Computed values

trigonal Ga2AlP2As (P3m1, #156) | GGA-PBE | density: 3.859 g/cm³ | mean distance to the nearest neighbour: 2.400 Å | lattice constant a: 3.947 Å | lattice constant c: 9.673 Å | mean distance from the Ga site to its 4 nearest neighbours: 2.417 Å